Calculated properties

tetragonal YPO₄(100)/hexagonal MoTe₂(0001) interface
functional: r²SCAN+rVV10 with HSE06 band edges
valence band offset ΔEv (positive if lower in MoTe₂): -3.37 eV
conduction band offset ΔEc (positive if lower in MoTe₂): 3.29 eV

AgTaO₃–BaₓCa₁₋ₓTiO₃ (x = 0.5) heterointerface, coherently strained to (001)-oriented Ba₀.₅Ca₀.₅TiO₃
functional: a dielectric-dependent hybrid+SOC
valence band offset ΔEv (positive if lower in Ba₀.₅Ca₀.₅TiO₃): 0.296 eV
calculated band gap Eg of AgTaO₃: 3.29 eV
calculated band gap Eg of Ba₀.₅Ca₀.₅TiO₃: 3.39 eV

cubic BN(110)/cubic In₂O₃(110) interface
functional: r²SCAN+rVV10 with HSE06 band edges
valence band offset ΔEv (positive if lower in In₂O₃): 1.41 eV
conduction band offset ΔEc (positive if lower in In₂O₃): 4.60 eV

cubic CdS(100) with an orthorhombic Pd₃S(111) overlayer
functional: r²SCAN+rVV10
remark: this method failed a lab check: work of separation
work of separation: 1.65 J/m²

cubic BN(111)B with an orthorhombic TlAgTe(001) overlayer
functional: r²SCAN+rVV10
work of separation: 0.907 J/m²
minimum atom–atom distance between film and substrate: 2.21 Å
dipole potential step across the interface: -0.728 eV

Fm-3m ScSb(100) on Fm-3m Rh(100), fit 2
functional: r²SCAN+rVV10
work of separation: 3.12 J/m²
minimum atom–atom distance between film and substrate: 2.54 Å
ΔΦ (ScSb relative to Rh): -0.829 eV

Fm-3m Al(100) on Fm-3m YSe(100), fit 2
functional: r²SCAN+rVV10
work of separation: 1.36 J/m²
minimum atom–atom distance between film and substrate: 2.99 Å
ΔΦ (Al relative to YSe): 1.52 eV

R-3m Pt3Te4(0001) on Fm-3m Rb2PbCl6(111)
functional: r²SCAN+rVV10
minimum atom–atom distance between film and substrate: 3.56 Å
dipole potential step across the interface: -0.948 eV

cubic SrTiO₃(100) with an orthorhombic AgCu₂PS₄(010) overlayer
functional: r²SCAN+rVV10
work of separation: 0.537 J/m²
minimum atom–atom distance between film and substrate: 1.79 Å
dipole potential step across the interface: 1.47 eV

Pm-3m MgAu(100) on Fm-3m MgO(100)
functional: r²SCAN+rVV10
minimum atom–atom distance between film and substrate: 2.59 Å
dipole potential step across the interface: 1.13 eV

ZnS₁₋ₓTeₓ (x = 0.0625)–AlP₁₋ₓSbₓ (x = 0.0625) heterointerface, coherently strained to (110)-oriented ZnS
functional: HSE06+SOC
remark: this method failed a lab check: barrier for electrons
conduction band offset ΔEc (positive if lower in ZnS₀.₉₃₇₅Te₀.₀₆₂₅): -0.613 eV

orthorhombic SiSe₂(010)/cubic Y₃Al₅O₁₂(100) interface
functional: r²SCAN+rVV10 with HSE06 band edges
valence band offset ΔEv (positive if lower in Y₃Al₅O₁₂): 0.848 eV
conduction band offset ΔEc (positive if lower in Y₃Al₅O₁₂): -2.74 eV

cubic Ge(100) with a cubic NaCl(100) overlayer, lattice match 3
functional: r²SCAN+rVV10
work of separation: 0.280 J/m²
minimum atom–atom distance between film and substrate: 2.56 Å
dipole potential step across the interface: -0.923 eV

rhombohedral RbSmS₂(0001) with a cubic Ta₃Al₂C(100) overlayer
functional: r²SCAN+rVV10
minimum atom–atom distance between film and substrate: 2.28 Å
dipole potential step across the interface: 3.26 eV

cubic Al(111) contact on cubic Li₂O(111)
functional: r²SCAN+rVV10 with HSE06 band edges
remark: this method failed a lab check: a barrier's change between two metals on one substrate
Schottky barrier height for electrons: 2.46 eV
Schottky barrier height for holes: 4.21 eV

hexagonal GaN(112̄0) with a monoclinic InGa₃N₄(010) [wurtzite (11-20)] overlayer
functional: r²SCAN+rVV10
work of separation: 4.22 J/m²
minimum atom–atom distance between film and substrate: 1.91 Å
dipole potential step across the interface: -0.275 eV

cubic Mg₂Ge(111) with a cubic Cu(111) overlayer
functional: r²SCAN+rVV10
remark: this method failed a lab check: work of separation
work of separation: 1.58 J/m²

tetragonal HfSiO₄(100)/tetragonal ZrSiO₄(100) interface
functional: r²SCAN+rVV10 with HSE06 band edges
valence band offset ΔEv (positive if lower in ZrSiO₄): -0.0943 eV
conduction band offset ΔEc (positive if lower in ZrSiO₄): 0.706 eV

Cu(001) on Sn-ended Zr2SnC(0001) (211 MAX structure)
functional: r²SCAN+rVV10
work of separation: 2.64 J/m²
work of adhesion Wad (at most 2γ_metal): 2.64 J/m²
contact angle θ: 72.2 °
interface spacing: 2.20 Å

cubic BaTe(100) with a cubic YB₆(111) overlayer
functional: r²SCAN+rVV10
remark: this method failed a lab check: work of separation
work of separation: 0.774 J/m²

cubic LaTe(100) contact on tetragonal InGaAs₂(100) [zincblende (110)]
functional: r²SCAN+rVV10 with HSE06 band edges
remark: this method failed a lab check: a barrier's change between two metals on one substrate
Schottky barrier height for electrons: 0.170 eV
Schottky barrier height for holes: 0.389 eV

rhombohedral Sr₃V₂O₈(011̄2) with an orthorhombic NdGaO₃(001) overlayer
functional: r²SCAN+rVV10
work of separation: 1.59 J/m²
minimum atom–atom distance between film and substrate: 1.72 Å
dipole potential step across the interface: 1.42 eV

cubic InP(110) with a cubic Gd₂O₃(110) overlayer
functional: r²SCAN+rVV10
work of separation: 0.770 J/m²
minimum atom–atom distance between film and substrate: 2.13 Å
dipole potential step across the interface: -1.90 eV

Ag(111) deposited on MgTiO₃(0001)
functional: r²SCAN+rVV10
interface spacing: 2.43 Å

GaSe(0001) (P6₃/mmc) with a hexagonal MnAs(101̄1) overlayer
functional: r²SCAN+rVV10
remark: this method failed a lab check: work of separation
work of separation: 0.319 J/m²

β-(AlₓGa₁₋ₓ)₂O₃ (x = 0.25)–β-AlInₓGa₁₋ₓO₃ (x = 0.25) heterointerface, coherently strained to (001)-oriented β-AlIn₀.₂₅Ga₀.₇₅O₃
functional: a dielectric-dependent hybrid+SOC
conduction band offset ΔEc (positive if lower in β-Al₀.₅Ga₁.₅O₃): 0.149 eV
calculated band gap Eg of β-Al₀.₅Ga₁.₅O₃: 5.47 eV
calculated band gap Eg of β-AlIn₀.₂₅Ga₀.₇₅O₃: 5.75 eV

hexagonal AlTi₄N₃(0001) with a hexagonal YGa₂(101̄1) overlayer
functional: r²SCAN+rVV10
work of separation: 3.32 J/m²
minimum atom–atom distance between film and substrate: 2.56 Å
ΔΦ (YGa₂ relative to AlTi₄N₃): -0.724 eV

orthorhombic YBO₃(100) with an orthorhombic Na₂PtO₂(001) overlayer
functional: r²SCAN+rVV10
work of separation: 1.19 J/m²
minimum atom–atom distance between film and substrate: 2.30 Å
dipole potential step across the interface: -1.17 eV

GaAs/In0.3125Al0.6875P on GaAs(001)
functional: HSE06+SOC
conduction band offset ΔEc (positive if lower in GaAs): -0.00485 eV
valence band offset ΔEv (positive if lower in In₀.₃₁₂₅Al₀.₆₈₇₅P): 0.787 eV
calculated band gap Eg of GaAs: 1.30 eV
calculated band gap Eg of In₀.₃₁₂₅Al₀.₆₈₇₅P: 2.09 eV

Fd-3m Bi2Ir2O7(110) on F-43m SiC(110)
functional: r²SCAN+rVV10
minimum atom–atom distance between film and substrate: 1.48 Å
dipole potential step across the interface: -0.890 eV

tetragonal Pb₂ZrTiO₆(100) [perovskite (110)] with a tetragonal ZnCN₂(100) overlayer
functional: r²SCAN+rVV10
minimum atom–atom distance between film and substrate: 1.91 Å

cubic Si(100) with a cubic RbI(100) overlayer
functional: r²SCAN+rVV10
minimum atom–atom distance between film and substrate: 2.81 Å
dipole potential step across the interface: -1.81 eV